Calculated properties

HSE12s run on Li2BaSiSSe3 [Cm] finished: hole mass (harmonic mean over directions) = 0.706 m_e
DFT (r2SCAN) run on Lu2S3O [Cm] finished: hole mass (harmonic mean over directions) = 0.987 m_e, shear modulus (Hill average) = 34.41 GPa, Young's modulus (Hill average) = 90.55 GPa, energy of mixing from LuO2 and LuS2 in the C2/m structure = 118.8 meV/atom, Poisson's ratio (Hill average) = 0.316, longitudinal speed of sound in a polycrystal = 4.448 km/s
DFT (LDA) run on zinc telluride [R-3m] finished: hole mass (harmonic mean over directions) = 0.404 m_e [measured: ZnTe (zincblende, F-43m): hole mass 0.68 m_e (300 K)]
DFT (LDA) run on HgP2 [Pna21] finished: hole mass (harmonic mean over directions) = 0.415 m_e
DFT (LDA) run on PbAtI [Cm] finished: hole mass (harmonic mean over directions) = 0.447 m_e, shear modulus (Hill average) = 7.98 GPa, Young's modulus (Hill average) = 20.69 GPa, highest zone-centre vibration of the computed cell = 123.9 cm⁻¹, Poisson's ratio (Hill average) = 0.297
rVV10 run on WFeO4Cl [P4/nmm] (remark: not the ground state; doubtful) finished: hole mass (harmonic mean over directions) = 2.830 m_e
DFT (r2SCAN) run on Mg2Ge2P3Sb [C2] finished: hole mass (harmonic mean over directions) = 0.257 m_e, shear modulus (Hill average) = 30.62 GPa, Young's modulus (Hill average) = 79.05 GPa, Poisson's ratio (Hill average) = 0.291, longitudinal speed of sound in a polycrystal = 5.423 km/s, transverse speed of sound in a polycrystal = 2.945 km/s
r2SCAN+D3(BJ) run on LuYbO2Cl2 [P2/m] finished: hole mass (harmonic mean over directions) = 1.911 m_e, energy of mixing from YbOCl and LuOCl in the R-3m structure = -0.258 meV/atom